Formula  Symmetry  Method  Remark  Hole effective mass mh* harmonically averaged over directions [m₀]
In2P2Sr  P63/mmc  DFT-PBEsol  doubtful: the gap is so narrow that the bands may be inverted  0.080